Calculated properties

At the HSE06 hybrid DFT level, Ir2SrAs2 [I4/mmm] (cell parameters taken from SrNi2As2) (remark: doubtful: it relaxed to a cell whose proportions differ from the given one's by over 8%) shows a calculated energy band gap of 0.0 eV.
According to GGA-PBEsol, AlIn4AuSe8 [P-42m] has a ΔHf of -0.5 eV per atom.
At the Tersoff (force field) level, Ge3Si11 [R3m] shows a lowest zone-center optical phonon frequency (negative if imaginary) of 55.27 cm^-1.
At the GGA-PBEsol level, Al2AgS3I [Cm] shows a lowest zone-center optical phonon frequency (negative if imaginary) of 28.09 cm^-1, an average high-frequency dielectric constant of 5.498 and a static refractive index n(0) averaged over directions of 2.345.
At the MACE-MPA-0 (machine-learned potential) level, AlBiPAs [Cc] shows a ΔHf of -0.1 eV per atom.
At the GGA-PBEsol level, ZnLuAsO [R-3m] shows an electron effective mass m* of 0.24 m0.
At the HSE06 hybrid DFT level, CdPt3 [Cmmm] shows a mean density of states in a window of roughly ±0.2 eV centred on EF of 0.627 states/eV per atom and an average Fermi velocity of 5.645 10⁵ m/s.
According to GGA-PBEsol, CuCdLa2Si2 [P-6m2] has a V/N of 22 Å³/atom.
According to r2SCAN meta-GGA, ZnPd3Ag2 [P4/mmm] has a lowest zone-center optical phonon frequency (negative if imaginary) of 76.02 cm^-1.
At the GGA-PBEsol level, Al3GaInSb5 [Imm2] (remark: doubtful) shows an εs of 16.
According to r2SCAN meta-GGA, La2NiTe [R-3m] has a crystallographic density Dx of 6.440 g/cm^3, an avg. NN distance rNN of 3.028 Å, a cell parameter a of 4.232 Å, a unit-cell parameter c of 23.15 Å and an average of the 6 shortest interatomic distances from the Ni site of 2.934 Å.
According to r2SCAN meta-GGA, PbF3 [Fm-3m] (on the lattice of SnF3) has an εs of 9.
According to GGA-PBEsol, PoAlGaS4 [I-4] has a V/N of 23 Å³/atom.
According to GGA-PBEsol, RbMg4P2As [P4/mmm] (+3.6% uniaxial strain along [100]) has a calculated energy band gap of 1.0 eV.
At the HSE06 hybrid DFT level, AlScSi2O7 [C2] (cell parameters taken from LuAlSi2O7) shows a calculated direct gap Eg,dir of 6.338 eV.
At the B3LYP level, Ga5InN6 [P3m1] shows a calculated energy band gap of 2.4 eV.
At the SCAN+rVV10 level, orthorhombic chromium monoboride (shear strain of +2.4% between the [100] and [010] directions) shows a mean density of states in a window of roughly ±0.2 eV centred on EF of 0.593 states/eV per atom, an average Fermi velocity of 3.646 10⁵ m/s, an E_strain of 3.434 meV/atom and a shearing stress of 5.596 GPa.
According to HSE06 hybrid DFT, Mg2HgZn5Se8 [P3m1] (remark: without LO-TO splitting) has a highest Γ-point phonon frequency of 334 cm^-1.
At the GGA-PBEsol level, Al2PSb [P3m1] ((0001) in-plane biaxial strain of +3%, no out-of-plane cell relaxation) shows a lowest zone-center optical phonon frequency (negative if imaginary) of 70.28 cm^-1.
According to vdW-DF3-opt2, Mo3STe5 [P3m1] has a calculated energy band gap of 0.0 eV.
According to HSE06 hybrid DFT, BaHfS3 [R-3c] has a ΔHf of -2.0 eV per atom.
According to PBE0, RuVSb [F-43m] (cell parameters taken from VFeSb) has a calculated energy band gap of 1.7 eV.
At the SevenNet-0 (machine-learned potential) level, magnesium hexafluorosilicate [Fm-3m] (remark: without LO-TO splitting) shows a highest Γ-point phonon frequency of 714 cm^-1.
At the HSE06 hybrid DFT level, Ge2AsP [I41md] shows a ΔHf of 0.1 eV per atom.
At the optB88-vdW level, GaAl3Sb3As [Pmm2] shows a lowest zone-center optical phonon frequency (negative if imaginary) of 62.45 cm^-1.
According to HSE06 hybrid DFT, Sc2Ru2Al [Immm] (+1.6% biaxial strain in the (001) plane) has a calculated energy band gap of 0.0 eV.
According to r²SCAN+D3(BJ), BI3 [P63/m] (at 8 GPa) has a lowest zone-center optical phonon frequency (negative if imaginary) of 56.32 cm^-1.
According to GGA-PBEsol, Y2Co2Cu [Immm] (on the lattice of Y2Ir2Cu) has an avg. NN distance rNN of 2.605 Å and an average of the 10 shortest interatomic distances from the Co site of 2.842 Å.
At the GGA-PBEsol level, GaAl3PBi3 [Cm] shows a V/N of 29 Å³/atom.
At the GGA-PBEsol level, In2Al2AsSb3 [P-4m2] (on the lattice of In2Al2PSb3) shows a lowest zone-center optical phonon frequency (negative if imaginary) of 40.61 cm^-1.
At the GGA-PBEsol level, W3VCN3 [Amm2] (cell parameters taken from NbW3CN3) shows a mean density of states in a window of roughly ±0.2 eV centred on EF of 0.445 states/eV per atom.
At the AFQMC level, rhombohedral AlBiO3 shows an energy of cohesion of 5.173 eV per atom.